Simulation summary

BaRhO6Br in P312 by hybrid DFT (HSE06) → bulk modulus 110 GPa
LuNbO4 in P2/c, no. 13 by DFT (r2SCAN) → bulk modulus 171 GPa
Hf4Mo3 in R-3m, no. 166 by DFT (r2SCAN) → bulk modulus 144 GPa
Ta2W3Co4 in P-3m1, no. 164 by PET-OMat-S (machine-learned potential) → bulk modulus 224 GPa
TiBi in P213 by DFT (r2SCAN) → bulk modulus 95 GPa
Sr3Tl in P4/mmm by DFT (LDA) (remark: doubtful: it relaxed to a cell whose proportions differ from the given one's by over 8%) → bulk modulus 26 GPa
Sc2InO in R-3m, no. 166 by MACE-MPA-0 (machine-learned potential) → bulk modulus 99 GPa
ZrPt5Ag2 in I4/mmm, no. 139 by DFT (r2SCAN) → bulk modulus 191 GPa
NiCoSe3 in Cmc21 by PET-OMat-S (machine-learned potential) → bulk modulus 84 GPa
BaRhSi in P2_13, no. 198 by PET-OMat-S (machine-learned potential) → bulk modulus 70 GPa
C6H12N2Te4 in P-1, no. 2 by PBEsol+D3(BJ) → bulk modulus 22 GPa
Sr4PbS5 in I4/mmm, no. 139 by SevenNet-l3i5 (machine-learned potential) → bulk modulus 49 GPa
Ag5Au2 in I4/mmm, no. 139 by DFT-PBEsol → bulk modulus 134 GPa
MnNiSn in F-43m by DFT-PBEsol → bulk modulus 111 GPa
NaIn3As2S2 in P-4m2, no. 115 by PET-MAD-S 1.6 (machine-learned potential) → bulk modulus 44 GPa
Nb3TiC2Ge2 in P3m1, no. 156 by DFT (r2SCAN) → bulk modulus 192 GPa
CaPbSeS in P4mm, no. 99 by DFT-PBEsol → bulk modulus 56 GPa
W2Ge3 in C2/m by PET-OMAD-S (machine-learned potential) → bulk modulus 154 GPa
CsHg in Pm-3m, no. 221 by DFT (r2SCAN) → bulk modulus 8 GPa
GdYIn2Al4 in P4/mmm, no. 123 by DFT (r2SCAN) → bulk modulus 71 GPa
NiAs-type AlAs by MACE-MPA-0 (machine-learned potential) → bulk modulus 81 GPa; vs observed: bulk modulus 73 GPa (NiAs type, high-pressure phase, extrapolated to zero pressure, EDXD)
Ca4AgPd3Zn2 in C2, no. 5 by DFT-PBEsol → bulk modulus 65 GPa
LaTlS2 in R-3m, no. 166, with the lattice vectors of LaTlSe2 by DFT (r2SCAN) → bulk modulus 27 GPa
HfMo8 in I4/mmm, no. 139 by DFT-PBEsol → bulk modulus 252 GPa
IrNTe in P2_1/c, no. 14 by DFT-PBEsol → bulk modulus 199 GPa
TaTi4W5 in P4/mmm, no. 123 by DFT (r2SCAN) → bulk modulus 209 GPa
Sc2Co4SnGe in P4/nmm, on the lattice of Sc2Ir4SnGe by DFT-PBEsol → bulk modulus 78 GPa
Al3Ga2P2As3 in Cm, no. 8 by SevenNet-0 (machine-learned potential) → bulk modulus 75 GPa
Al3Ga3Sb4As2 in P3m1 by PET-OMat-S (machine-learned potential) → bulk modulus 51 GPa
Cu2TlAlSe4 in Ama2, no. 40 by MACE-MPA-0 (machine-learned potential) → bulk modulus 47 GPa
Nb2V2C3 in C2/m by hybrid DFT (HSE06) → bulk modulus 251 GPa
La2Ag3Au in Pmm2 by SevenNet-0 (machine-learned potential) → bulk modulus 61 GPa